Calculated properties

* tetragonal Co2NiS4 (I41/amd), neutral S on the Ni site, 28-atom cell, chemical potentials of the pure elements: GGA-PBEsol formation energy E_f 3.21 eV
* orthorhombic Zr2TiHfO8 (C222), neutral vacant O site (next to 1 Hf and 2 Zr), 36-atom cell, chemical potentials of the pure elements: r²SCAN (remark: doubtful: it includes the strain energy of another functional's geometry) formation energy E_f 6.74 eV
* monoclinic MoNbTiSi6 (P2), neutral vacant Nb site, 36-atom cell, chemical potentials of the pure elements: r²SCAN formation energy E_f 3.97 eV
* SnGe3Si2N8 (Pm), neutral N vacancy (site 2 of 8), 28-atom cell, from the pure elements: GGA-PBE (remark: doubtful: it includes the strain energy of another functional's geometry) formation energy E_f 1.57 eV
* monoclinic Al4InSb5 (Cm), neutral vacant Al site (site 3 of 4), 30-atom cell, chemical potentials of the pure elements: PET-OMat-S (machine-learned potential) formation energy E_f 2.43 eV
* MgPb3O4 (P4mm), neutral Pb vacancy (site 1 of 3), 32-atom cell, from the pure elements: rev-vdW-DF2 formation energy E_f 4.11 eV
* trigonal AlGaP2 (P3m1), neutral P on the Ga site, 36-atom cell, chemical potentials of the pure elements: GGA-PBEsol formation energy E_f 2.48 eV
* tetragonal Sn2GeSiO8 (I-4), neutral vacant Sn site (8-fold site), 24-atom cell, chemical potentials of the pure elements: PET-OMat-S (machine-learned potential) formation energy E_f 10.44 eV